We ran GGA-PBE on TaW₃ (space group P2/m, no. 10) and found that its energy of formation is -0.1 eV/atom.

We ran GGA-PBEsol on Mg₂CdHg₃O₆ (space group R3, no. 146) ((0001)-plane biaxial strain: +2%, cell clamped out of plane) and found that its calculated band gap is 0.0 eV.

We ran WC on a nanosheet of BiGaTe₃ (remark: doubtful) and found that its ionization energy is 4.3 eV.

When B2 NiMn (space group Pm3̄m, no. 221) is calculated with revPBE, the density of states within about 0.2 eV of the Fermi level is 0.746 states/eV per atom, the mean Fermi velocity is 3.763 10⁵ m/s, the spin polarisation near the Fermi level is -51.52 % and the largest spin moment on one atom is 3.603 μB.

We ran DFT-LDA on Sc₂SSeTe (space group R3m, no. 160) and found that its mean electron mass is 0.68 m_e.

In the lab, unstrained FeF3 (rhombohedral, R-3c) shows an ordered moment of 4.45 μB (for Fe, neutron diffraction). When rhombohedral FeF₃ (shear strain of +2.25% between the [112̄0] and [11̄00] directions) is calculated with PBEsol+U, the largest spin moment on one atom is 4.320 μB, the energy relative to the unstrained cell is 0.801 meV/atom and the shear stress is 0.921 GPa.

We ran GGA-PBE on ZrCo₂NiGe₄ (space group Pm, no. 6) and found that its density of states within about 0.2 eV of the Fermi level is 0.599 states/eV per atom.

When Hf₂AlTiC₄ (space group Pmmm, no. 47) (uniaxially strained by -0.5% along [100]) is calculated with DFT-LDA, the volume is 11 Å³/atom.

When Ba₂Ru₂N₃F₃ (space group Fmm2, no. 42) is calculated with AM05 (remark: doubtful: it includes the strain energy of another functional's geometry), the energy of formation is -1.3 eV/atom.

We ran GGA-PBEsol on Co4NiSn10 (space group I4/mmm) and found that its density of states within about 0.4 eV of the Fermi level is 0.465 states/eV per atom.

When luzonite-type Ga₃InN₄ is calculated with PET-MAD-S 1.6 (machine-learned potential), the shear modulus (Hill average) is 92.19 GPa, the Young's modulus (Hill average) is 235.2 GPa, the elastic constant C11 is 245.8 GPa, the elastic constant C12 is 139.2 GPa, the elastic constant C44 is 133.1 GPa and the Poisson's ratio (Hill average) is 0.276.

When Mo2S3Se (space group P3m1) (-3% biaxial strain in the (0001) plane) is calculated with GFN1-xTB (tight binding) (remark: doubtful: it relaxed to a cell whose proportions differ from the given one's by over 8%), the mean electron mass is 0.95 m_e.